Calculated properties

OSiMe3- and OH-terminated amorphous SiO$_2$ (2.1 and 2.1 per nm², respectively), surface Si atom (bonded to O and 2 C, and to O of the adsorbate; 1.8 Å below the adsorbate-free surface's top heavy atom) beside reacted MeCHO (turned into C3H7O (with CH3 from the slab, on Si)), at a coverage of 0.69/nm²; r2SCAN ΔSCF on r2SCAN+rVV10 geometries (remark: its lab check passed, but had no case like this; one small patch, and a learned potential made the glass; the surface is metastable, as it has a lower form; other products may be lower); Si 2p3/2 BE (vs. E$_{vac}$ of the adsorbate-free surface, one-point calibration to experiment) 106.18 eV; Si 2p3/2 core-level shift with respect to the substrate line -2.21 eV; Si 2p3/2 CLS in the initial-state approximation, relative to the substrate peak -1.96 eV; final-state relaxation term in BE(Si 2p3/2) − BE(substrate Si 2p3/2) -0.25 eV
monoclinic hafnium oxide, complex formed by aluminum at the hafnium position and lutetium at the hafnium position, charge -1, spin 1/2, about C1 symmetry, nucleus: Hf with 7 O at 2.03 to 2.28 Å, 3.72 Å from the atom with the most spin; hybrid DFT (HSE06) (remark: this charge is never the stable one; the isotropic part lacks core polarization); ¹⁷⁷Hf isotropic hyperfine parameter a$_{iso}$ -3.81 MHz; ¹⁷⁷Hf anisotropic hyperfine parameter b (A∥ = a + 2b) 1.04 MHz
monoclinic ZrO2 (space group P21/c), Tc on Zr's site, charge +1, spin 1, about C1 symmetry, nucleus: Tc with 7 O at 1.92 to 2.17 Å, part of the defect and with the most spin; DD-PBE0 on HSE06 geometries (remark: transition-metal guests' couplings missed their lab check; the orbital term is left out, and may be large); isotropic hyperfine coupling constant a$_{iso}$ of ⁹⁹Tc -332 MHz; technetium-99 anisotropic hyperfine coupling b (A∥ = a + 2b) 38.1 MHz
diamond (carbon), complex formed by a substitutional magnesium impurity and a substitutional silicon impurity, charge +1, spin 1/2, about Cs symmetry, nucleus: Mg with 9 C at 1.82 to 2.12 Å and 1 Si at 2.23 Å, part of the defect, 1.85 Å from the atom with the most spin; r2SCAN on HSE06 geometries (remark: probably depends on the cell's size); e²qQ/h for ²⁵Mg -8.46 MHz; site spin magnetisation (Voronoi-cell integration) 0.018 electrons
amorphous In-Ga-Zn oxide (In:Ga:Zn = 2:1:2), In atom (bonded to 4 O; to 5 O without the defect; 3.54 Å from the defect) at an O vacancy holding two H (charge +2; as one H on metal and a hydroxyl; the missing O was bonded to 1 In, 1 Ga and 1 Zn; nearest metals Ga at 1.7 Å, In at 2.3 Å, Zn at 2.4 Å, In at 3.3 Å and Zn at 3.4 Å); DFT (r2SCAN) (remark: such values missed their lab check, which had only other elements; a learned potential made the glass); quadrupole coupling constant C_Q of ¹¹⁵In 276 MHz; electric-field-gradient (EFG) asymmetry η 0.37
Co(CH$_2$CHCH$_2$) adsorbate on the Co/Si-terminated CoSi$_2$(110) facet; rev-vdW-DF2; nearest-neighbour Co_ads–Si_surf distance 2.33 Å; nearest-neighbour distance from adsorbate Co to surface Co 2.65 Å; nearest-neighbour C_ads–Si_surf distance 1.94 Å; longest Co-C bond length in the adsorbate 2.18 Å; longest C-H bond length in the adsorbate 1.10 Å; longest C–C bond in the adsorbed species 1.50 Å
subsurface interstitial O under the Pt(111) surface, the most weakly bound atom of an adsorbed layer of 4.2 O atoms/nm² (2 per cell), with the others left on the surface, most stable site up to 2.15 Å deep; RPBE on rescaled rev-vdW-DF2 geometries (remark: the same calculation in rev-vdW-DF2 missed its lab check on pure metals); energy with respect to surface-adsorbed O 1.34 eV
ditantalum nitride (space group P$\bar{3}$1m, trigonal), osmium at the tantalum position, rich limits from the elemental reference phases or the onset of spontaneous vacancy formation, neglecting secondary compound phases; PBEsol on r2SCAN geometries (remark: not checked against measurements); solution energy of Os under Ta-rich conditions, relative to bulk Os 2.83 eV; solution energy of Os under N-rich conditions, relative to bulk Os 1.24 eV
clean GaAs(110) surface, reaction H2O(g) → OH* + H* (dissociative adsorption; OH goes to the Ga atom and H to the As atom) at two bonded surface atoms (bare Ga and bare As), 1.35 nm² slab cell; RPBE//r2SCAN+rVV10 (remark: r2SCAN+rVV10 missed its lab check on barriers); activation barrier relative to the adsorbed state 1.43 eV; relative energy of the transition state (zero = separated reactants) 1.02 eV; activation energy of the reverse reaction 0.55 eV
gaseous BCl2(dmp), name: dichloro(3-dimethylaminopropyl)borane; binary-encounter-Bethe (BEB) theory on G0W0 levels//ωB97X-D3(BJ) (remark: not checked against measurements); electron energy at the ionization cross section maximum 72 eV
zincite (zinc oxide), complex formed by copper at the zinc position and a zinc vacancy, spin state with total moment 4 μB for defect charge +1 and 3 μB for defect charge 0; DFT (r2SCAN) (remark: the spin is unsure; one charge would lose its carrier to a band); mass-weighted atomic displacement between the relaxed +1 and 0 charge states 0.64 amu^½ Å; maximum ionic displacement between the +1 and 0 charge states 0.02 Å
amorphous-state ZrF$_4$, reaction Zr(C2H5)2* + F* + Zn(C2H5)2(g) → Zr(C2H5)3* + ZnF(C2H5)(g) at a top Zr atom (originally bonded to 6 F), lateral cell area of 1.39 nm²; ωB97M-V//r2SCAN+rVV10 (remark: not checked against measurements; one site of one small amorphous model); ligand uptake energy (negative = exothermic) 1.59 eV
osmium (space group P6$_3$/mmc, hexagonal), N–vacancy complex, nitrogen with 3 Os in its first coordination shell; DFT (r2SCAN); smallest ħω of the three localized N modes in a rigid host lattice 63 meV; second-lowest of the three local vibrational mode energies of N (host atoms fixed) 63 meV; vibrational quantum hν of N in a rigid host (stiffest of three modes) 67 meV
[ScBr(H$_2$O)$_5$]²⁺ in aqueous solution, octahedral, spin multiplicity 1; B3LYP-D4/C-PCM with no outer waters; length of the O–H bond to the most positive H atom 0.972 Å; zero-point vibrational energy 316.8 kJ mol⁻¹; coordination number of Sc 6
GaAlAs2 (P-4m2) with Si on 12.5% of the Ga sites (1.4×10²¹ cm⁻³), ordered alloy, periodic array of neutral dopants, at the undoped r2SCAN lattice, no spin-orbit coupling; DFT (r2SCAN) (remark: the same calculation in HSE06 missed its lab check; the sampled k-points may miss some valleys); shift of the absorption edge to higher energy in the dopant-free host with the same number of extra electrons in jellium 0.495 eV; conductivity effective mass of the undoped host with an equal electron concentration in jellium 0.365 m0; unscreened plasma energy ħω_p of the undoped host at the same electron density in jellium 2.27 eV
gaseous TeO(OH), name: hydroxooxotellurium; G0W0@ωB97X-D3(BJ)//ωB97X-D3(BJ) (remark: not checked against measurements); binding energy of occupied level 1 counted down from the HOMO, degenerate levels counted once 8.7 eV; binding energy of occupied level 2 counted down from the HOMO, degenerate levels counted once 10.8 eV; binding energy of occupied level 3 counted down from the HOMO, degenerate levels counted once 10.8 eV; binding energy of occupied level 4 counted down from the HOMO, degenerate levels counted once 11.1 eV; binding energy of occupied level 5 counted down from the HOMO, degenerate levels counted once 12.2 eV; binding energy of occupied level 6 counted down from the HOMO, degenerate levels counted once 12.2 eV
amorphous Ga-Zn oxide (Ga:Zn = 2:1), Ga atom (neighbours O at 1.81, 1.84, 1.84 and 1.89 Å; nearest metal Zn at 2.87 Å; 3.58 Å from the defect) at interstitial H (charge +1; as a hydroxyl; nearest metals Zn at 2.4 Å, Ga at 2.4 Å, Ga at 2.6 Å, Zn at 2.6 Å and Ga at 2.8 Å); HSE06 ΔSCF on r2SCAN geometries (remark: not checked against measurements; a learned potential made the glass; includes a lasting rearrangement of the glass; without the cell's charged background, about 0.2 eV higher per unit of positive charge); Ga 2p core-level binding energy shift relative to the Ga average in the defect-free film 0.12 eV
additional Br atom in a-TiSi, single model, ground-state site, Ti neighbours (2.49, 2.51, 2.55, 2.60, 2.68 Å), ZPE not included; RPBE on rescaled r2SCAN geometries (remark: not checked against measurements; a site's energy may be too low, if the glass itself settled; a most stable site has a host atom moved to another place, and a lower one may have been missed; a learned potential made the glass); lowest site solution energy per atom referenced to gaseous Br$_2$ 0.99 eV
the aqueous cleavage of the Si-N bond of SiF3-NHSi(CH3)3 (a cluster model of SiCN) by F⁻, 3 further explicit waters, etchant at 1 mol/L, associative path; LC-ωPBE-D3(BJ)/SMD//B3LYP-D4 (remark: this method missed its lab check); Gibbs free energy change for forming the third intermediate (adduct) from the isolated reactants at 25 °C -42.4 kJ mol⁻¹; fourth transition-state free energy with respect to infinitely separated reactants (silicon–nitrogen bond cleavage, 25 °C) -10.0 kJ mol⁻¹; free energy of the product complex with respect to the isolated reactants at 25 °C -34.4 kJ mol⁻¹
orthorhombic Hf0.5Zr0.5O2 between TiN(111) electrodes with 5.6 more O per nm², O atom (bonded to 2 Hf at 2.10 to 2.29 Å and 3 Ti at 2.14 to 2.40 Å; 3.3 Å from the defect's centre; 1.5 Å outside the electrode's outer plane that the polarization points towards) at F on O's site (3.8 Å into the orthorhombic Hf0.5Zr0.5O2 from the electrode's outer plane that the polarization points towards) in a stack; r2SCAN ΔSCF (remark: atoms' shifts narrowly missed their lab check; one small model of the interface; the oxide has a head-to-head domain wall); ΔBE (O 1s, same atom, with defect minus without) 0.06 eV
amorphous In-Ga-Zn oxide (In:Ga:Zn = 2:3:1), In atom (with a share of the trapped electrons; neighbours O at 2.13, 2.14, 2.17 and 2.19 Å; nearest metal In at 2.72 Å; 1.77 Å from the defect) at an O vacancy (charge 0; the missing O was bonded to 3 In; nearest metals In at 1.8 Å, In at 2.0 Å, In at 2.5 Å, Zn at 3.4 Å and Ga at 3.5 Å); HSE06 ΔSCF on r2SCAN geometries (remark: not checked against measurements; a learned potential made the glass); In 3d core-level binding energy shift relative to the In average in the defect-free film -0.12 eV
MgF2(110), reaction Mg(OH)2* → Mg vacancy + Mg(OH)2(g) at a top Mg atom (originally bonded to 5 F), 1.58 nm² cell; r2SCAN+rVV10 (remark: not checked against measurements); etch product desorption energy 6.37 eV
rearranged form of amorphous Al2O3 with F, one impact of a neutral 50 eV Ar atom, incident along the normal, aimed at a point 0.1 Å from the highest atom, which is F, on a line that passes 0.07 Å from F 1.3 Å above the top and 0.98 Å from Al at the top, slab at 0 K, depths below the host's highest atom, negative above it; r2SCAN molecular dynamics (remark: one trajectory, not a mean; a learned potential made the glass); potential energy gain after 0.8 fs -0.01 eV; potential energy gain after 5 fs 0.14 eV; potential energy gain after 9.2 fs 2.15 eV; potential energy gain after 14.3 fs 15.74 eV; potential energy gain after 16.2 fs 19.44 eV; potential energy gain after 22.5 fs 8.51 eV
c-indium oxide, sodium at the indium position, defect charge -2, S$_6$ point symmetry; RPBE at r2SCAN's lattice; ⟨d(Na–O)⟩ over 6 O neighbors of the defect Na 2.308 Å